At the RPBE//r2SCAN+rVV10 level, the reaction CHO2* → CHO* + O* at a full inhibitor layer of HCOOH (bound by HCOOH → CHO2* + ½ H2; 7.4 per nm²) on clean (110) facet of W (1.48 nm² cell) (remark: r2SCAN+rVV10 missed its lab check on layers' densities and losses; the products may lie far above their lowest places) shows a reaction energy (to the adsorbed products) of 1.72 eV. According to r2SCAN+rVV10//rev-vdW-DF2, the reaction NiO(dmap)* → NiO* + dmap* on Ni(111) (dmap: 1-dimethylamino-2-propoxide) (remark: this method puts whole depositions too far uphill) has a reaction energy (each species adsorbed separately) of 0.51 eV. According to optB88-vdW//rev-vdW-DF2, the reaction CH3N(CH2)CHC(CH2)O* → CH2N(CH2)CHC(CH2)O* + H* on Cu(111) (remark: not checked against measurements) has a reaction energy (each species adsorbed separately) of 0.64 eV. According to HSE06-D3(BJ)//r2SCAN+rVV10, the etch step *Ti + *OH + HCl(g) → *Ti-Cl + H2O(g) (HCl turning OH into H2O; once the site has reacted with 1 HCl) on pristine rutile TiO₂(110) (1.15 nm² cell) (remark: not checked against measurements; sensitive to the slab's thickness) has a reaction energy (from the separated reactants to the separated products) of 0.69 eV, a reaction energy (from the separated reactants to the separated products, at the best site found) of 0.12 eV and a reaction energy (from the separated reactants to the adsorbed products, before desorption) of -1.16 eV. According to r2SCAN+rVV10//rev-vdW-DF2, the reaction AlCpCl* → Al(Cp)* + Cl* on Al/Ni-terminated NiAl(110) (remark: this method puts whole depositions too far uphill) has a reaction energy (each species adsorbed separately) of -0.13 eV. According to HSE06-D3(BJ)//r2SCAN+rVV10, the reaction O-H* + MoCp2H2 → O-MoH2(C5H5)* + CpH (MoCp2H2 = bis(cyclopentadienyl)dihydridomolybdenum) on a-SiO₂ with a surface OH coverage of 4.1 per nm² (1.45 nm² cell) (remark: not checked against measurements; one patch of a glass that a learned potential made; the reference surface relaxed to a lower form; the slab has a lower form) has a reaction energy (from the separated reactants to the adsorbed products) of -0.40 eV, a reaction energy (from the separated reactants to the separated products) of 1.17 eV and a desorption energy of the gaseous product of 1.57 eV. At the optB88-vdW//rev-vdW-DF2 level, the reaction CH3CN* + O* → CH2CN* + OH* on Mo(110) (remark: not checked against measurements) shows a reaction energy (each species adsorbed separately) of 1.38 eV. At the RPBE//r2SCAN+rVV10 level, the reaction Hf-N-H* + SiH2Cl2 → Hf-N-SiH2Cl* + HCl (next cycle's ligand exchange; following N-H* + HfCl4 → N-HfCl3* + HCl and then N-HfCl3* + NH3 → N-HfCl2(NH2)* + HCl and then N-HfCl2(NH2)* + NH3 → N-HfCl(NH2)2* + HCl and then N-HfCl(NH2)2* + NH3 → N-Hf(NH2)3* + HCl; the grafted Hf is bonded to one N and two NH2 of the surface) on β-Si3N4(0001) with 6.0 NH2 and 6.0 NH per nm² (1.50 nm² cell) (remark: not checked against measurements; other bonds change too) shows a reaction energy (from the separated reactants to the separated products) of 0.21 eV, a reaction energy (from the separated reactants to the adsorbed products, before desorption) of -0.16 eV and a desorption energy of the gaseous product of 0.37 eV. At the rev-vdW-DF2//r2SCAN+rVV10 level, the reaction Cl* + H* → HCl(g) (recombinative desorption) at the two atoms of one dimer (Ge-Cl and Sn-H) on otherwise clean Ge(001)-(2×1) surface (2.56 nm² cell) (remark: not checked against measurements) shows a reaction energy (to the separated products) of 1.22 eV, a reaction energy (to the adsorbed products, before desorption) of 0.99 eV and a desorption energy of the gaseous product of 0.23 eV. According to rev-vdW-DF2, the reaction cyclo[CH2CH2CH2CH2CH2CH2]* → cyclo[CH2CH2CH2CH2CH2CH]* + H* on Al-terminated γ-TiAl(110) (remark: not checked against measurements) has a reaction energy (each species adsorbed separately) of 0.22 eV. According to rev-vdW-DF2//r2SCAN+rVV10, the reaction MoCl5 → MoCl4* + Cl* at a full inhibitor layer of butylamine (bound by BuNH2 → C4H10N* + ½ H2; 5.6 per nm²) on TiN(100) (clean surface) (1.78 nm² cell) (remark: not checked against measurements; a product has no bond to the surface, and might desorb) has a reaction energy (from the separated reactants to the adsorbed products) of -1.39 eV. According to RPBE//rev-vdW-DF2, the reaction NiCp2* → Ni(Cp)* + (Cp)* on Ni/Si-terminated NiSi(111) (remark: this method puts whole depositions too far uphill) has a reaction energy (each species adsorbed separately) of -1.98 eV. At the rev-vdW-DF2//r2SCAN+rVV10 level, the reaction HfCp(NMe2)3 → Hf(C5H5)(NMe2)2* + NMe2* (with further changes of bonds; HfCp(NMe2)3 = (cyclopentadienyl)tris(dimethylamido)hafnium) on OH-covered Cu₂O(100) (5.6 bridging OH per nm²), a model for native Cu oxide (1.43 nm² cell) (remark: not checked against measurements; other bonds change too) shows a reaction energy (from the separated reactants to the adsorbed products) of -1.70 eV. According to rev-vdW-DF2//r2SCAN+rVV10, the etch step (*Ge)SiCl3 + *Ge-Cl → *Ge-*Ge + SiCl4(g), where the two that stay were already bonded before the step (SiCl4 leaving, with a neighbour's Cl; once the site has reacted with 2 HCl) on Si₀.₅Ge₀.₅(100)-2×1 with one Cl saturating the dangling bond of each dimer atom (at the Si that starts bonded to Cl at 2.03, Cl at 2.03, Cl at 2.04 and Ge at 2.43 Å, whose 2.43 Å bond breaks, 1.22 nm² cell) (remark: r2SCAN+rVV10 missed its lab check on desorption; includes the strain of a crowded layer; may include the relief of strain in an etched pit; one random arrangement of the alloy) has a reaction energy (to the separated products) of 0.63 eV. At the optB88-vdW//rev-vdW-DF2 level, the dissociation of SiCl₃N(CH₃)₂* into SiCl₂N(CH₃)₂* and Cl* on the Si-terminated TiSi(210) surface (lattice parameters b < c < a) (remark: not checked against measurements) shows a reaction energy (each species adsorbed separately) of -1.47 eV. At the optB88-vdW//rev-vdW-DF2 level, the reaction Ta(HN(CH3)2)(N(CH3)2)(NH)* → Ta(N(CH3)2)(NH)* + HN(CH3)2* on N-terminated ε-TaN(10-11) (remark: this method puts whole depositions too far uphill) shows a reaction energy (each species adsorbed separately) of -0.28 eV. According to rev-vdW-DF2, the reaction SiClI* → SiI* + Cl* on Si-terminated tetragonal WSi2(112) (remark: not checked against measurements) has a reaction energy (each species adsorbed separately) of -0.32 eV. According to r2SCAN+rVV10//rev-vdW-DF2, CNH₂* → CNH* + H* on Ru(10-11) (remark: not checked against measurements) has a reaction energy (each species adsorbed separately) of -0.29 eV. At the r2SCAN+rVV10 level, the reaction [C4H9S]* + HfI4 → I* + [C4H9S]HfI3 at a full inhibitor layer of butanethiol (bound by BuSH + OH* → C4H9S* + H2O; 3.3 per nm²), less one molecule per cell, on a-HfO₂ with a surface OH coverage of 6.7 per nm² (1.19 nm² cell) (remark: not checked against measurements; in the adsorbed product the ligand only bridges to the surface; one patch of a glass that a learned potential made) shows a reaction energy (from the separated reactants to the adsorbed products) of -1.50 eV. At the rev-vdW-DF2 level, IrHF₅* → IrF₅* + H* on Al/Ir-terminated IrAl(110) (remark: this method puts whole depositions too far uphill) shows a reaction energy (each species adsorbed separately) of -0.98 eV. At the rev-vdW-DF2 level, the reaction cyclo[CH(SiI)CHCHCHCH]* → cyclo[CH(Si)CHCHCHCH]* + I* on Si-terminated NiSi₂(111) (remark: not checked against measurements) shows a reaction energy (each species adsorbed separately) of -0.02 eV. According to r2SCAN+rVV10//rev-vdW-DF2, the decomposition of surface-bound Al(CH₃)₃ to surface-bound Al(CH₃)₂ and CH₃ on aluminum-terminated Al₃Ta(110) (remark: this method puts whole depositions too far uphill) has a reaction energy (each species adsorbed separately) of 0.34 eV. According to rev-vdW-DF2, CNH₂* dissociation to NH₂* + C* on β-Mo₂N(001) (Mo/N termination) (remark: not checked against measurements) has a reaction energy (each species adsorbed separately) of -0.89 eV. At the rev-vdW-DF2//r2SCAN+rVV10 level, the etch step *PtO + *O → PtO2(g) (the Pt is an adatom, and takes O from the terrace) on Pt(111) with 3.7 O per nm² on its terrace (1.07 nm² cell) (remark: not checked against measurements; its electronic state is in doubt; the path was followed in a higher electronic state) shows a reaction energy (to the adsorbed products, before desorption) of -0.42 eV and a desorption energy of the gaseous product of 1.96 eV. At the r2SCAN+rVV10//rev-vdW-DF2 level, the decomposition of adsorbed SiIN(C(CH₃)(NCH₃))(CH₃) to adsorbed Me-amd and SiI on Si-terminated IrSi(011) (lattice parameters b < a < c) (Me-amd: N,N'-dimethylacetamidinate) (remark: not checked against measurements; an adsorbate has partly split) shows a reaction energy (each species adsorbed separately) of 0.52 eV. At the r2SCAN+rVV10//rev-vdW-DF2 level, the reaction Cu(CH3C(O)CHC(CH2)O)(acac)* → Cu(acac)* + CH3C(O)CHC(CH2)O* on Al-terminated θ-CuAl2(001) (acac: acetylacetonate) (remark: this method puts whole depositions too far uphill; the surface itself rearranges; a bond is so stretched that an adsorbate may be little more than its pieces) shows a reaction energy (each species adsorbed separately) of -1.03 eV. At the rev-vdW-DF2 level, HCOO* → HCO* + O* on Ir(111) (remark: not checked against measurements) shows a reaction energy (each species adsorbed separately) of 0.47 eV. According to PBE0-D3(BJ) on r2SCAN+rVV10 geometries, the reaction Ta-N + HF → Ta-F + H-N of one molecule with one Ta-N bond in amorphous Ta3N5 (lowest found in a search over such bonds) (remark: the same calculation in r2SCAN+rVV10 missed its lab check on reaction energies; a learned potential made the glass; the search is unsure in glasses with a metal; the attacked bond doesn't fully break) has a reaction energy (from the free gas and the empty glass, negative if favourable) of -1.86 eV. At the r2SCAN+rVV10 level, the reaction AsH3(g) → AsH2* + H* (dissociative adsorption) at the two atoms of one dimer (bare Si and bare Si) on clean Si(001)-(2×1) with a single subsurface Sn dopant atom just under the site (2.36 nm² cell) (remark: not checked against measurements) shows a reaction energy (from the separated reactants to the product) of -2.49 eV. At the RPBE//rev-vdW-DF2 level, HN(CH₃)₂* → N(CH₃)₂* + H* on C49 TiSi₂(021) (Si-terminated, a < c < b setting) (remark: not checked against measurements) shows a reaction energy (each species adsorbed separately) of -0.11 eV. According to HSE06-D3(BJ)//r2SCAN+rVV10, the etch step (*Si)SiH3 + H(g) → *Si• + SiH4(g) (H• breaking the last Si-Si back bond; once the site has reacted with 2 H2) on Si(111) with one H on each top Si atom (1.15 nm² cell) (remark: not checked against measurements) has a reaction energy (from the separated reactants to the separated products) of -1.52 eV. At the RPBE//rev-vdW-DF2 level, the reaction Si2Cl6* → SiCl2SiCl3* + Cl* on Si-terminated CoSi2(111) (remark: not checked against measurements) shows a reaction energy (each species adsorbed separately) of -0.27 eV.